Simulation summary

Formula & Case & Functional & Remark & Result \\
\hline
reaction Ru(CH2CHCH2)2(cod)* → Ru(CH2CHCH2)(CH2CCH2)(cod)* + H* on Ru(0001) precovered with 10.1 H per nm² & 1.59 nm² cell, cod: 1,5-cyclooctadiene & harmonic transition-state theory on rev-vdW-DF2 & this method missed its lab check on clean surfaces' barriers; the search may have missed a lower arrangement of the layer; any barrier to entering the layer is left out; may be too fast, as any rise to the separated fragments isn't counted & base-10 logarithm of the reaction probability per incident gas molecule at 300 °C, if not blocked by the layer -0.1 \\
reaction Ir(C2H4)2(acac)* → Ir(C2H4)(acac)* + C2H4* on Ir(211) precovered with 7.7 NH per nm² & 1.82 nm² cell, acac: acetylacetonate & harmonic transition-state theory on optB88-vdW//rev-vdW-DF2 & the same calculation in rev-vdW-DF2 missed its lab check on clean surfaces' barriers; the barrier may be far too high, as the path may not begin at the reactant's lowest pose; any barrier to entering the layer is left out; may be too fast, as any rise to the separated fragments isn't counted & base-10 logarithm of the reaction probability per incident gas molecule at 300 °C, if not blocked by the layer 0.0 \\
reaction Rh(MeCp)(chd)* → Rh(chd)* + (MeCp)* on Rh(111) precovered with 10.2 H per nm² & 1.57 nm² cell, chd: 1,3-cyclohexadiene & harmonic transition-state theory on RPBE//rev-vdW-DF2 & the path may rise further; any barrier to entering the layer is left out; only an estimate, as no saddle converged; may be too fast, as any rise to the separated fragments isn't counted & base-10 logarithm of the reaction probability per incident gas molecule at 300 °C, if not blocked by the layer -18.6 \\
bond-breaking step MoO$_2$I$_2$* → MoOI$_2$* + O* on boron-precovered molybdenum (321), 16.2 B nm⁻² & slab cell with a surface area of 1.11 nm² & harmonic transition-state theory on rev-vdW-DF2 & this method missed its lab check on clean surfaces' barriers; the saddle has no imaginary mode on a rigid slab; the surface itself rearranges; the search may have missed a lower arrangement of the layer; may be too fast, as any rise to the separated fragments isn't counted & log₁₀ of the surface reaction probability per collision from the gas phase at 300 °C 0.0 \\